tetragonal molybdenum disilicide [I4/mmm, no. 139], randomly placed B atoms on Si sites, mean over directions with stationary atoms, defect-to-lattice-site ratio 5.8:100, or 9% of the silicon positions by LDA + Kubo-Greenwood on PBEsol geometries (remark: not checked against measurements; over 15% unsure, as the sampled cells differ; the extrapolation to zero broadening is over 20% unsure; the host has few or slow carriers, so it may be off severalfold) -> residual resistivity 40.6 μΩ cm, residual resistivity per defect concentration 7.0 μΩ cm per % of sites